crystal & space group & theory & energy of formation [eV/atom] \\
\hline
GeSiCSn & Pmm2 & GGA-PBEsol & 0.43 \\